DFT results

AlH3(N(CH3)3) adsorbed on Mo(110) precovered with 8.0 Cl per nm², 1.12 nm² cell; rev-vdW-DF2 (remark: the layer rearranges into a higher form than its reference, and a lower one may exist; it may split as it lands); minimum bond length from adsorbed-species aluminum to surface molybdenum 2.65 angstrom; minimum bond length from adsorbed-species hydrogen to surface molybdenum 1.83 angstrom; Al-N bond length of the adsorbed species 2.03 angstrom; C-N bond length of the adsorbed species 1.49 angstrom; maximum Al–H bond distance in the adsorbate 1.94 angstrom